Calculated properties

AlPSe4 in I-4 / DFT-r2SCAN / density 3.86 g/cm3 / formation energy with respect to competing phases 14 meV atom⁻¹ / E_coh 3.33 eV per atom
GeSi2N4 in R-3 / DFT-r2SCAN / density 3.99 g/cm3 / formation energy with respect to competing phases -4 meV atom⁻¹ / E_coh 5.54 eV per atom
Zr3Co2Pd2In2Sb in I-4m2 / BEEF-vdW (remark: the magnetic order is undecided) / largest local moment 1.38 μB / μ_0M_s 0.14 T / magnitude of the spin polarization at the Fermi level 10 % / energy of the lowest non-ferromagnetic order relative to the ferromagnetic state 4 meV per magnetic atom
TaVGe2 in P2_1 / DFT-r2SCAN / cell volume per atom 15.5 Å³/atom